Crystal	Space group	Case	Theory	Unit cell dimension a [Å]	Lattice parameter c [Å]	Doped-site bond distance d_avg, averaged over the 5 nearest neighbours [Å]	Volumetric strain based on volume per atom [%]
TaMoN	P4/nmm, #129	niobium dopant on a tantalum site (Nb_Ta), substituted fraction x = 1/8	DFT (r2SCAN)	3.078	7.814	2.231	0.075